Simulation summary

InGaAl4N6 (Cm) | DFT-PBEsol | computed minimum direct energy gap: 2.063 eV